First-principles data

| crystal | symmetry | case | theory | remark | result |
|---|---|---|---|---|---|
| gas-phase dissociative ionization e⁻ + ScCl2(NEt2) → ScCl2⁺ + NEt2 + 2 e⁻ | - | - | B2GP-PLYP-D3(BJ)//ωB97X-D3(BJ) | not checked against measurements | 0 K thermochemical limit for the reaction 11.16 eV |
| BAs | F-43m | in tension along [211], other stresses relaxed | DFT-r2SCAN | - | lateral strain in the [01-1] direction at 1% elongation -0.1 %; lateral strain in the [01-1] direction at 2.5% elongation -0.3 %; lateral strain in the [01-1] direction at 5% elongation -0.6 %; lateral strain in the [01-1] direction at 7.5% elongation -0.8 %; lateral strain in the [01-1] direction at 10% elongation -0.9 %; lateral strain in the [01-1] direction at 12.5% elongation -1.0 % |